Crystal & Case & Functional & Remark & Result \\
\hline
*CH3CH2I → *CH3CHI + *H over Rh(111) & - & harmonic transition-state theory on rev-vdW-DF2 & this method missed its lab check on barriers; only an estimate, as no saddle converged; further bonds break past the saddle & log10 of the forward rate constant in s⁻¹ (200 °C) -0.7; log10 of the forward rate constant in s⁻¹ (300 °C) 1.7; log10 of the forward rate constant in s⁻¹ (400 °C) 3.5; log10 of the reaction probability per collision from the gas (300 °C) -3.1 \\
short-circuited ZrN(111)/wz-Al0.75Sc0.25N(0001)/ZrN(111) heterostructure with each electrode terminated by its N plane & 8 cation planes thick, ordered alloy with zigzag chains of the rarer cation, rock-salt ZrN strained to fit the film, single domain & TASK on r²SCAN+rVV10 geometries & the same calculation in r2SCAN+rVV10 missed its lab check; an electrode reconstructed; an interface reacted; includes any change in the interface's bonding & change in the electron barrier on polarization switching (pointing away from the electrode minus toward it) 0.60 eV \\
cleavage of the germanium–hydrogen bond by aqueous F⁻ in germanium modeled as a Ge(GeH3)2(OH)–H cluster & 3 further explicit waters, etchant at 1 mol/L, direct path with no adduct & r²SCAN-D4/SMD//B3LYP-D4 & this method missed its lab check & Gibbs energy of the reactant complex relative to the separated reactants (25 °C) 20.9 kJ/mol; Gibbs energy of the intermediate relative to the separated reactants (with the bond broken and a new group on the center, 25 °C) 128.1 kJ/mol; Gibbs energy of the second transition state relative to the separated reactants (H transfer, 25 °C) 121.5 kJ/mol; Gibbs energy of the product complex relative to the separated reactants (25 °C) 27.2 kJ/mol \\
amorphous hydrogenated silicon carbonitride (a-SiCN:H) containing 39 at.% hydrogen (Si36N22C28H54 model) & reaction Si-C + HCl → Si-Cl + H-C of one molecule with one Si-C bond, at one 1.91 Å bond picked as typical, with the attacked Si bonded to 1 N and 3 C, and the leaving C to 4 Si at angles of 99°, 102° and 108° to the bond & PBE0-D3(BJ) on r²SCAN+rVV10 geometries & the glass is a bond-switching model & calculated gap of the cell at Γ (before the molecule comes) 5.46 eV \\